Q: What does r2SCAN+rVV10 give for the ligand transfer F* + B(CH3)3 → CH3* + BF(CH3)2, which hands CH3 to a top Zr atom (originally bonded to 6 F) on ZrF<sub>4</sub>(100) in the β phase (surface area of 1.54 nm² per cell)?
A: The Bader charge of the reacting Zr at the TS is 2.77 e, the Bader charge of the reacting F at the TS is -0.83 e, the Bader charge of the reacting B at the TS is 2.11 e and the Bader charge of the reacting C at the TS is -0.51 e.